Simulation summary

Compound	Space group	Case	Functional	RPA-corrected cobalt vacancy formation energy [eV]
AlCo₂Si₂	No. 164	V_Co×	r2SCAN with the RPA's correction	0.96